First-principles data

When CsLiSeO4(110) (space group F-43m) (14.4 Å thick layer) is calculated with TM, the electron affinity is 2.63 eV.